First-principles data

r2SCAN+rVV10 gives RbBe2CN3 in C2 a volume per atom of 14 Å3/atom.

r2SCAN+U fit to orders, mean field gives Bi2NiMnO6 in R3 a TC^MFA (total-energy mapping) of 221 K.

r2SCAN+D4 gives P8S19 in No. 146 a volume per atom of 30 Å3/atom.

DFT-PBE gives DyNiB4 in Imma a bulk modulus K of 182 GPa.